Simulation summary

gaseous GaFI2, name: fluorodiiodogallium | G0W0@ωB97X-D3(BJ)//ωB97X-D3(BJ) | binding energy of the occupied level numbered 1 from the HOMO, degenerate sets counted once: 10.4 eV
cubic boron arsenide [F-43m, No. 216], Mn substituting for B, most favourable atomic arrangement for each defect charge | DD-r²SCAN (remark: not checked against measurements) | acceptor ionization energy (0/−): 0.56 eV | dε(0/-1)/dP, referenced to the VBM: 7 meV/GPa | pressure derivative of the (0/-1) level depth below the conduction-band minimum: -13 meV/GPa